First-principles data

GaInNAs (Pmn2₁), -3% (001) biaxial strain, out-of-plane dimension fixed / PET-OMat-S (machine-learned potential) / elastic strain energy: 21.55 meV atom⁻¹ / average in-plane normal stress (+ tensile, − compressive): -6.319 GPa
GeSbSe3 (R-3), -0.5% uniaxial strain along [1-100] / DFT-LDA / elastic strain energy: 0.126 meV atom⁻¹ / σ_uniaxial (tensile > 0): -0.293 GPa
ordered Mg₀.₅Zn₀.₅O (R3m), (10-10) biaxial strain, ε = +1.2% / DFT-LDA / elastic strain energy: 1.915 meV atom⁻¹ / average in-plane normal stress (+ tensile, − compressive): 2.222 GPa
ordered GaTe₀.₂₅S₀.₇₅ (P3m1), (0001) biaxial strain, ε = -0.75% / rVV10 / elastic strain energy: 0.947 meV atom⁻¹ / average in-plane normal stress (+ tensile, − compressive): -0.833 GPa
rock-salt cadmium selenide, (001) biaxial strain, ε = +1% / HSE12 / elastic strain energy: 1.780 meV atom⁻¹ / average in-plane normal stress (+ tensile, − compressive): 1.214 GPa
ordered WS₁.₅Te₀.₅ (P3m1), +2% uniaxial deformation along [11-20], cell otherwise fixed / rVV10 / elastic strain energy: 4.770 meV atom⁻¹ / σ_uniaxial (tensile > 0): 3.654 GPa
MgCu2In2S5 (Cm), +3% biaxial strain in the (010) plane / PET-OMAD-S+D3(BJ) (machine-learned potential) / elastic strain energy: 13.07 meV atom⁻¹ / average in-plane normal stress (+ tensile, − compressive): 3.403 GPa
LaRh₂Si₂N (I4/mmm), +4.5% (100) biaxial strain, out-of-plane dimension fixed / PET-OMAD-S (machine-learned potential) / elastic strain energy: 71.82 meV atom⁻¹ / average in-plane normal stress (+ tensile, − compressive): 15.05 GPa
Ba2LaRuO6 (P-1), +1% biaxial strain in the (100) plane, other dimensions held / MACE-MPA-0+D3(BJ) (machine-learned potential) (remark: not the ground state) / elastic strain energy: 2.680 meV atom⁻¹ / average in-plane normal stress (+ tensile, − compressive): 2.641 GPa
SrAl₂C₂ (P-3m1), (0001) biaxial strain, ε = +1.6% / DFT (PBEsol) / elastic strain energy: 6.210 meV atom⁻¹ / average in-plane normal stress (+ tensile, − compressive): 4.480 GPa
Li₂NaTaS₄ (P-42m), +4.5% (001) biaxial strain, out-of-plane dimension fixed / DFT (r2SCAN) / elastic strain energy: 10.99 meV atom⁻¹ / average in-plane normal stress (+ tensile, − compressive): 1.117 GPa
KRb3Sr4Bi4 (I4mm), +3.6% biaxial strain in the (001) plane / SevenNet-0+D3(BJ) (machine-learned potential) (remark: doubtful: it relaxed to a cell whose proportions differ from the given one's by over 8%) / elastic strain energy: 9.667 meV atom⁻¹ / average in-plane normal stress (+ tensile, − compressive): 0.893 GPa
Ta₂NbWRu₂ (Cmmm), [001] axis strained uniaxially by -3% / PET-OMAD-S (machine-learned potential) / elastic strain energy: 10.73 meV atom⁻¹ / σ_uniaxial (tensile > 0): -7.393 GPa
B-vanadium pentoxide, under +1.5% shear between [001] and [010] / DFT (PBEsol) / elastic strain energy: 0.358 meV atom⁻¹ / σ_shear: 0.761 GPa
FrRb2TaO4 (I-42m), -1% biaxial strain in the (001) plane / r2SCAN+D3(BJ)-ATM / elastic strain energy: 0.699 meV atom⁻¹ / average in-plane normal stress (+ tensile, − compressive): -0.459 GPa
InAl₂PAs₂ (P3m1), [0001] axis strained uniaxially by +2% / DFT (r2SCAN) / elastic strain energy: 3.857 meV atom⁻¹ / σ_uniaxial (tensile > 0): 2.614 GPa